Al6Ga (space group Pbcm, no. 57) / r2SCAN, from the optical spectrum / free-carrier plasma energy: 6.27 eV